Calculated properties

Q: What does PET-OMat-S (machine-learned potential) give for the (010) surface plane of CeSi [Pnma, No. 62] (3.8-Å-thick slab)?
A: The γ_surf is 0.88 J m-2.

Task: estimate the MACE-MPA-0+D3(BJ) (machine-learned potential) result for the (100) surface plane of LaBiOSe2 [P4/nmm, No. 129] (8.2-Å-thick slab).
Answer: γ_surf 0.75 J m-2

Task: estimate the PET-MAD-S 1.6 (machine-learned potential) result for the (110) surface plane of chalcopyrite BeSnAs2 [I-42d, No. 122] (7.9-Å-thick slab).
Answer: γ_surf 0.84 J m-2

Q: What does MACE-MPA-0+D3(BJ) (machine-learned potential) give for the (010) surface plane of β-TaNO [P21/c, No. 14] (7.6-Å-thick slab)?
A: The γ_surf is 3.12 J m-2.

Q: What does PET-OMAD-S (machine-learned potential) give for the (010) surface of TaW3Ag [Cm] (6.8 Å film)?
A: The γ_surf is 2.64 J m-2.

Q: What does MACE-MPA-0 (machine-learned potential) give for the (11-20) surface of Ga3AlN4 [P3m1] (7.9 Å film)?
A: The γ_surf is 1.69 J m-2.

Task: estimate the SevenNet-l3i5 (machine-learned potential) result for the (100) surface plane of ordered Mg0.6Zn0.4O [C2/m, No. 12] (17.1-Å-thick slab).
Answer: γ_surf 2.13 J m-2

Q: What does CHGNet 0.3.0 (machine-learned potential) give for the (110) surface plane of half-Heusler MnPtSb (6.6-Å-thick slab)?
A: The γ_surf is 0.54 J m-2.

Q: What does PBE give for the (110) surface of Ta2Nb3CN4 [I4/mmm] (8.8 Å film) (remark: doubtful: it includes the strain energy of another functional's geometry)?
A: The γ_surf is 1.12 J m-2.

Q: What does PBE give for the (100) surface plane of ordered ZnS0.6Te0.4 [C2, No. 5] (17.8-Å-thick slab) (remark: doubtful: it includes the strain energy of another functional's geometry)?
A: The γ_surf is 0.72 J m-2.

Task: estimate the PET-OMat-S (machine-learned potential) result for the (010) surface of In3Al2P3As2 [Cm] (4.1 Å film).
Answer: γ_surf 0.50 J m-2

Q: What does optB86b-vdW give for the (100) surface of TiMo [Cmmm] (11.1 Å film) (remark: doubtful: it includes the strain energy of another functional's geometry)?
A: The γ_surf is 2.79 J m-2.

Task: estimate the optB86b-vdW result for the (110) surface plane of Ta2NbIr [Fm-3m, No. 225] (9.0-Å-thick slab) (remark: doubtful: it includes the strain energy of another functional's geometry).
Answer: γ_surf 2.84 J m-2

Q: What does SevenNet-0 (machine-learned potential) give for the (100) surface of Cr3Fe4 [C2/m] (4.1 Å film)?
A: The γ_surf is 2.70 J m-2.

Q: What does EAM (force field) give for the (001) surface plane of CoCu2 [I4/mmm, No. 139] (22.0-Å-thick slab)?
A: The γ_surf is 1.47 J m-2.

Q: What does SevenNet-0 (machine-learned potential) give for the (11-20) surface plane of hexagonal La2O2S (4.1-Å-thick slab)?
A: The γ_surf is 0.73 J m-2.

Q: What does PBE+D3 give for the (11-20) surface plane of In5Sb4Bi [R3m, No. 160] (9.3-Å-thick slab) (remark: doubtful: it includes the strain energy of another functional's geometry)?
A: The γ_surf is 0.49 J m-2.

Task: estimate the LDA result for the (010) surface plane of Li2TaNbN4 [C2/m, No. 12] (6.1-Å-thick slab).
Answer: γ_surf 2.00 J m-2

Q: What does PBE give for the (110) surface plane of 3C-AlN (18.5-Å-thick slab) (remark: doubtful: it includes the strain energy of another functional's geometry)?
A: The γ_surf is 2.32 J m-2.

Q: What does MEAM (force field) give for the (100) surface plane of MnFe6 [C2/m, No. 12] (8.7-Å-thick slab)?
A: The γ_surf is 2.45 J m-2.

Task: estimate the PBEsol result for the (11-20) surface plane of ordered InP0.5As0.5 [R-3m, No. 166] (7.8-Å-thick slab).
Answer: γ_surf 0.66 J m-2

Task: estimate the MACE-MPA-0 (machine-learned potential) result for the (100) surface of β-GaAlO3 [C2/m] (17.9 Å film).
Answer: γ_surf 0.42 J m-2

Q: What does PBEsol give for the (0001) surface plane of AuAg3 [P63/mmc, No. 194] (7.1-Å-thick slab)?
A: The γ_surf is 1.01 J m-2.

Q: What does PBEsol give for the (110) surface plane of AlCu [P4/mmm, No. 123] (9.8-Å-thick slab)?
A: The γ_surf is 1.29 J m-2.